Calculated properties

GGA-PBEsol gives SrNi2O6 (P-31m) (on the lattice of SrPt2O6) a second-order elastic constant C13 of 22.86 GPa, a second-order elastic constant C33 of 58.45 GPa, a second-order elastic constant C44 of 25.39 GPa, a maximum site-projected spin moment of 0.345 Bohr magnetons, a νH of 0.226 and an aggregate compressional wave velocity VP of 4.696 km/s.
r²SCAN predicts that AgCu2Al (#123) has a second-order elastic constant C13 of 132.5 GPa, a second-order elastic constant C33 of 144.8 GPa, a second-order elastic constant C44 of 91.56 GPa, a νH of 0.372, an aggregate compressional wave velocity VP of 4.822 km/s and a vt (polycrystal) of 2.176 km/s.
GGA-PBEsol predicts that BaTiP2 (#166) has a second-order elastic constant C13 of 60.04 GPa, a second-order elastic constant C33 of 150.1 GPa, a second-order elastic constant C44 of 59.91 GPa, a νH of 0.277, an aggregate compressional wave velocity VP of 5.237 km/s and a vt (polycrystal) of 2.907 km/s.
N12 predicts that CdZnS2 (#123) (lattice fixed to that of CdZnSe2) has a second-order elastic constant C13 of 36.63 GPa, a second-order elastic constant C33 of 45.02 GPa, a second-order elastic constant C44 of 37.98 GPa, a νH of 0.312, an aggregate compressional wave velocity VP of 3.589 km/s and a vt (polycrystal) of 1.874 km/s.
GGA-PBEsol gives CrTiSiC3 (P3m1) (on the lattice of WTiSiC3) a second-order elastic constant C13 of 66.14 GPa, a second-order elastic constant C33 of 270.6 GPa, a second-order elastic constant C44 of 9.92 GPa, a maximum site-projected spin moment of 1.522 Bohr magnetons and a νH of 0.366.
GGA-PBEsol gives Fe5Pb (#123) a second-order elastic constant C13 of 101.8 GPa, a second-order elastic constant C33 of 139.5 GPa, a second-order elastic constant C44 of 61.23 GPa, a maximum site-projected spin moment of 2.596 Bohr magnetons, a νH of 0.337 and an aggregate compressional wave velocity VP of 4.209 km/s.
GGA-PBEsol predicts that UAsSe (P4/nmm) has a second-order elastic constant C13 of 51.62 GPa, a second-order elastic constant C33 of 148.3 GPa, a second-order elastic constant C44 of 56.27 GPa, a maximum site-projected spin moment of 1.976 Bohr magnetons, a νH of 0.270 and an aggregate compressional wave velocity VP of 4.034 km/s. Experiment gives it an ordered moment of 1.36 μB (for U, neutron diffraction).
r²SCAN gives Mg7CuO8 (#123) a second-order elastic constant C13 of 110.3 GPa, a second-order elastic constant C33 of 302.2 GPa, a second-order elastic constant C44 of 143.8 GPa, a maximum site-projected spin moment of 0.641 Bohr magnetons, a νH of 0.213 and an aggregate compressional wave velocity VP of 9.078 km/s.
HSE gives MoCu2 (#139) a second-order elastic constant C13 of 150.4 GPa, a second-order elastic constant C33 of 210.8 GPa, a second-order elastic constant C44 of 107.9 GPa, a νH of 0.342, an aggregate compressional wave velocity VP of 5.297 km/s and a vt (polycrystal) of 2.596 km/s.
rev-vdW-DF2 predicts that AlInSi2S6 (#149) has a second-order elastic constant C13 of 8.04 GPa, a second-order elastic constant C33 of 35.27 GPa, a second-order elastic constant C44 of 6.21 GPa and a νH of 0.268.
SOGGA gives YHfIr2 (#123) a second-order elastic constant C13 of 147.2 GPa, a second-order elastic constant C33 of 263.4 GPa, a second-order elastic constant C44 of 67.18 GPa, a νH of 0.346, an aggregate compressional wave velocity VP of 4.130 km/s and a vt (polycrystal) of 2.003 km/s.
GGA-PBEsol gives MgHg2ZnTe4 (#115) a second-order elastic constant C13 of 35.81 GPa, a second-order elastic constant C33 of 53.77 GPa, a second-order elastic constant C44 of 19.62 GPa, a νH of 0.343, an aggregate compressional wave velocity VP of 3.107 km/s and a vt (polycrystal) of 1.520 km/s.
GGA-PBEsol gives ZnAt2 (#122) a second-order elastic constant C13 of 10.51 GPa, a second-order elastic constant C33 of 20.01 GPa, a second-order elastic constant C44 of 11.60 GPa, a νH of 0.237, an aggregate compressional wave velocity VP of 1.668 km/s and a vt (polycrystal) of 0.979 km/s.
r²SCAN predicts that RbIrS2 (#194) has a second-order elastic constant C13 of 42.63 GPa, a second-order elastic constant C33 of 97.25 GPa, a second-order elastic constant C44 of 36.02 GPa, a νH of 0.265, an aggregate compressional wave velocity VP of 4.465 km/s and a vt (polycrystal) of 2.524 km/s.
r²SCAN predicts that CaCoNiSn2 (#119) has a second-order elastic constant C13 of 58.96 GPa, a second-order elastic constant C33 of 120.5 GPa, a second-order elastic constant C44 of 16.43 GPa, a maximum site-projected spin moment of 1.417 Bohr magnetons, an orbital contribution to the magnetic moment of the most magnetic element of 0.071 Bohr magnetons and a νH of 0.350.
HSE gives WN2 (#166) a second-order elastic constant C13 of 301.6 GPa, a second-order elastic constant C33 of 503.0 GPa, a second-order elastic constant C44 of 173.5 GPa, a νH of 0.417, an aggregate compressional wave velocity VP of 6.016 km/s and a vt (polycrystal) of 2.264 km/s.
DFT-LDA predicts that SrPdBr6 (R-3) has a second-order elastic constant C13 of 29.58 GPa, a second-order elastic constant C33 of 52.31 GPa, a second-order elastic constant C44 of 11.23 GPa, a νH of 0.386, an aggregate compressional wave velocity VP of 3.191 km/s and a vt (polycrystal) of 1.373 km/s.
GGA-PBEsol gives NaRuS2 (#164) a second-order elastic constant C13 of 39.26 GPa, a second-order elastic constant C33 of 101.2 GPa, a second-order elastic constant C44 of 29.07 GPa, a νH of 0.315, an aggregate compressional wave velocity VP of 5.055 km/s and a vt (polycrystal) of 2.627 km/s.
GGA-PBEsol gives RbBrI6 (#166) a second-order elastic constant C13 of 11.06 GPa, a second-order elastic constant C33 of 19.61 GPa, a second-order elastic constant C44 of 10.17 GPa, a νH of 0.301, an aggregate compressional wave velocity VP of 1.881 km/s and a vt (polycrystal) of 1.004 km/s.
GGA-PBEsol gives CaCu2Ga (#166) (lattice fixed to that of CaCu2Al) a second-order elastic constant C13 of 16.17 GPa, a second-order elastic constant C33 of 79.10 GPa, a second-order elastic constant C44 of 15.87 GPa, a νH of 0.268, an aggregate compressional wave velocity VP of 4.397 km/s and a vt (polycrystal) of 2.477 km/s.
DFT-LDA predicts that MnCr3Te4 (P-42m) has a second-order elastic constant C13 of 24.10 GPa, a second-order elastic constant C33 of 25.50 GPa, a second-order elastic constant C44 of 2.73 GPa, a maximum site-projected spin moment of 2.827 Bohr magnetons, a MAE per atom (> 0 for easy axis) of 0.068 meV atom⁻¹ and a volumetric magnetocrystalline anisotropy Kmc (positive for easy axis, negative for easy plane) of 0.468 MJ/m³.
DFT-LDA gives Co4Pt5Cd (#123) a second-order elastic constant C13 of 192.4 GPa, a second-order elastic constant C33 of 342.8 GPa, a second-order elastic constant C44 of 111.2 GPa, a maximum site-projected spin moment of 1.799 Bohr magnetons, an orbital contribution to the magnetic moment of the most magnetic element of 0.081 Bohr magnetons and a νH of 0.315.
GGA-PBEsol predicts that Mn6CN2 (#162) (at 10 gigapascals) has a second-order elastic constant C13 of 222.2 GPa, a second-order elastic constant C33 of 457.4 GPa, a second-order elastic constant C44 of 148.4 GPa, a maximum site-projected spin moment of 1.550 Bohr magnetons, a νH of 0.316 and an aggregate compressional wave velocity VP of 7.559 km/s.
r2SCAN+D3(BJ) predicts that Ti3S5Te (P31m) (on the lattice of Hf3S5Te) has a second-order elastic constant C13 of -1.32 GPa, a second-order elastic constant C33 of 8.31 GPa, a second-order elastic constant C44 of 7.01 GPa and a νH of 0.077.